Simulation summary

| compound | space group | system | expt. | functional | remark | result |
|---|---|---|---|---|---|---|
| SmIr3B | Pm-3m | - | - | r²SCAN | - | incompressibility 222 GPa |
| CrCo4Ga3 | #123 | at 16 gigapascals | - | HISS | - | electronic DOS in a window of about ±0.2 eV centered on the Fermi energy 0.295 states/eV per atom; spin polarization near the Fermi level -15.48 %; maximum atom-resolved spin moment 2.191 Bohr magnetons |
| CsKAu2Cl8 | #5 | strained +4.5% in shear between [010] and [001] | - | HSE06 | - | computed minimum direct energy gap 3.333 eV; elastic strain energy 1.122 meV atom⁻¹; shearing stress 0.248 GPa |
| Ga6Al2As5Sb3 | R3m | - | - | PET-OMAD-S (machine-learned potential) | - | formation energy per atom -0.21 eV per atom |
| PdAgZnAl | #216 | using the PdAgZnIn cell parameters | - | r²SCAN | - | C44 43.40 GPa; Poisson's ratio (Voigt–Reuss–Hill average) 0.360 |
| ZrTi2MoZn2 | #65 | under uniaxial strain of -1.5% in the [001] direction | - | HSE06 | - | electronic DOS in a window of about ±0.2 eV centered on the Fermi energy 0.655 states/eV per atom; elastic strain energy 1.347 meV atom⁻¹; uniaxial stress σ (positive in tension) -1.958 GPa |
| CsLaCdTe3 | #63 | under uniaxial strain of -0.75% in the [100] direction | - | B3LYP | - | computed minimum direct energy gap 2.846 eV |
| TiMnO3 | #161 | - | density 4.68 g/cm³ (LiNbO3 structure (MnTiO3-II)), a = 5.205, c = 13.7 Å (LiNbO3 structure (MnTiO3 II)) | r²SCAN | not the ground state | calculated density 4.675 g cm⁻³; avg. NN distance r_NN 1.916 angstrom; a-axis lattice constant 5.191 angstrom; c lattice constant 13.77 angstrom; average of the 6 shortest interatomic distances from the Mn site 2.181 angstrom |